First-principles data

crystal & symmetry & case & method & atomic volume [Å³ per atom] \\
\hline
AuSbO$_{2}$ & P2$_{1}$/m & - & DFT-LDA & 15.3 \\
Mg$_{2}$Sn$_{3}$S$_{3}$Se$_{2}$ & R$\bar{3}$m & - & BLYP & 25.3 \\
In$_{3}$SeS & P2/m & - & PET-OMAD-S (machine-learned potential) & 24.7 \\
Sr3Al2O6 & I4/mmm & +0.8% biaxial strain in the (001) plane & r2SCAN meta-GGA & 13.1 \\
SnPbGe$_{2}$Te$_{6}$ & P312 & - & optB86b-vdW & 32.3 \\
NbIrCo & P6$_{3}$/mmc & P = 4 GPa & DFT-LDA & 13.2 \\
Si7Ge9 & P3m1 & +2.4% uniaxial strain along [0001] & GGA-PBEsol & 21.8 \\
ZrZnCoAl & F-43m & - & r2SCAN meta-GGA & 14.7 \\